trigonal Te (P3121), +1.5% uniaxial strain along [1-100] by PBEsol => lattice constant a 4.364 Å, cell length c 5.927 Å, calculated density 6.561 g/cm³, average nearest-neighbour interatomic distance 2.905 Å, shortest Te–X distance (X in the first shell) 2.904 Å, d_max from Te to its first coordination shell 2.908 Å; vs expt.: unstrained Te (hexagonal (trigonal symmetry), P3121): a = 4.45, c = 5.91 Å; unstrained Te (hexagonal-rhombohedral, metallic, P3121): density 6.24 g/cm³